First-principles data

When one Cu atom on free-standing pristine monolayer 1H-WS2 is calculated with HSE06+rVV10 on r2SCAN+rVV10 geometries (remark: not checked against measurements), the energy barrier for passing through the monolayer from the landing site is 4.62 eV. When one Li atom on free-standing monolayer 1T-SnS2 with one S vacancy in the upper face is calculated with rev-vdW-DF2 on r2SCAN+rVV10 geometries (remark: not checked against measurements), the ΔE‡ for downward passage through the sheet, relative to the landing site on the upper face is 1.23 eV and the through-layer migration barrier for an atom landing on the lower face, relative to its landing site is 1.87 eV. When Co single atom + 2 V_S (adjacent, both top layer) in free-standing 1H-WS₂ monolayer is calculated with RPBE on r2SCAN+rVV10 geometries (remark: not checked against measurements), the ΔE‡ for downward passage through the sheet, relative to the landing site on the upper face is 3.40 eV and the through-layer migration barrier for an atom landing on the lower face, relative to its landing site is 2.16 eV. We ran RPBE on r2SCAN+rVV10 geometries on single Cr atom on suspended single-layer 1T-TiS₂ with one V_S in the top face (remark: not checked against measurements; assumes that the spin changes freely) and found that its ΔE‡ for downward passage through the sheet, relative to the landing site on the upper face is 1.12 eV and its through-layer migration barrier for an atom landing on the lower face, relative to its landing site is 1.61 eV.